DFT results

Compound, Space group, Case, experiment, Theory, Remark, Result
NbGa3, I4/mmm, 15 GPa, -, DFT (PBE), -, density of electronic states g(E) within roughly 0.2 eV on either side of the Fermi level 0.146 states/eV per atom
Ga2TeSe, R3m, -0.75% (0001) biaxial strain, -, MACE-MPA-0+D3(BJ) (machine-learned potential), -, volume 27 Å³/atom
fcc cobalt, -, uniaxial strain ε = +0.5% along [111], "unstrained Co (fcc, Fm-3m): saturation moment per atom 1.7 μB (approximate value)", WC, -, magnetic moment 1.7 μB per atom
Ba2CuTe3, P-6, -, -, LAK, -, DOS at the Fermi level 1.362 states/eV per atom
NbTi3O8, C2/m, -1.2% (001) biaxial strain, -, PET-MAD-S 1.6 (machine-learned potential), -, E(ε) − E(0) 2.461 meV per atom; average in-plane stress (σxx + σyy)/2 (tensile > 0) -3.111 GPa
CaZn2P2, P-3m1, -1% (0001) biaxial strain, -, SCAN, -, conduction-band effective mass 0.34 m₀
HfTaSe2Te2, -, sheet, -, DFT (PBEsol), -, a-axis lattice constant 3.652 angstrom; b-axis length 6.327 angstrom; average distance from each atom to its closest neighbor 2.668 angstrom; distance between the outermost atomic planes 3.443 angstrom
Ni3Sn2In2, C2/m, -, -, PET-OMat-S (machine-learned potential), without LO-TO splitting, top zone-centre optical mode 223 cm^-1